First-principles data

Formula	Space group	Case	Functional	Remark	Calculated energy gap [eV]
monoclinic Y<sub>2</sub>SnGe	C2/m	periodic 2/2 multilayer	GGA-PBEsol	-	0.00
monoclinic Sr<sub>2</sub>Fe<sub>2</sub>BiAsN	Cm	periodic 1/1 multilayer	HSE	not the ground state; doubtful	0.00
Al3BiTe2	I4/mmm	-	GGA-PBEsol	-	0.00
cubic FeCo<sub>2</sub>Zn	Fm-3m	-	HSE	-	0.00
Ni<sub>2</sub>SnTe<sub>2</sub>	-	two-dimensional structure	r2SCAN+D3(BJ)	-	0.00
rhombohedral GeZrO<sub>3</sub>	R3m	-	ωB97X	-	9.40
BaAt2	P-3m1	-	HSE06+D3	-	3.91
rhombohedral Ac<sub>2</sub>H<sub>2</sub>ClFI<sub>2</sub>	R3m	periodic 1/1 multilayer	LDA (VWN)	-	2.65
tetragonal Sr<sub>3</sub>MgSe<sub>4</sub>	P4/mmm	-	DD-r2SCANH	-	3.37
CsRbKCu3AsP	R3m	2 + 2 superlattice	r²SCAN	-	1.57
rhombohedral CdInSbSe	R3m	-	MVS	-	0.99
Zr6CN2	P-31m	-	WC	-	0.00
orthorhombic Cr<sub>2</sub>B<sub>3</sub>	Cmcm	-	MS-B86bl	-	0.00
cubic CsKV<sub>2</sub>N<sub>4</sub>	F-43m	-	HSE	-	1.28
cubic TiTaMo<sub>4</sub>	F-43m	-	r²SCAN	-	0.00
hexagonal KBaSb	P6<sub>3</sub>/mmc	-	GGA-PBEsol	-	0.25